Simulation summary

Q: What does PBEsol give for ScSn₄ in No. 63 (wavelength: 633, thickness: 10)?
A: The plasma energy (minimum over polarisation directions) is 4.74 eV, the intermediate-to-maximum principal plasma frequency ratio is 0.89, the reflectivity R(λ = 633 nm) is 76 %, the −ε1/ε2 at 633 nm is 0.97, the L* is 88 and the color coordinate a* is 3.

Q: What does r2SCAN give for Ba₂BrF₂ in No. 129?
A: The plasma energy (minimum over polarisation directions) is 0.09 eV, the solar absorptance αs (flat surface) is 87 %, the −ε1/ε2 at 1550 nm is 0.00, the reflectivity R(λ = 1550 nm) is 47 % and the reflectivity difference ΔR between polarisations at λ = 1550 nm is 51 points.

Task: estimate the r2SCAN result for BaMgPt in No. 62 (wavelength: 633, thickness: 10).
Answer: plasma energy (minimum over polarisation directions) 2.95 eV, reflectivity R(λ = 633 nm) 58 %, −ε1/ε2 at 633 nm 0.47, L* 76, color coordinate a* 0.00 and colour coordinate b* 18

Task: estimate the r2SCAN result for NaBaTl7 in P-6m2 (wavelength: 633, thickness: 10).
Answer: plasma energy (minimum over polarisation directions) 3.07 eV, intermediate-to-maximum principal plasma frequency ratio 0.98, reflectivity R(λ = 633 nm) 73 %, −ε1/ε2 at 633 nm 0.77, L* 89 and color coordinate a* -1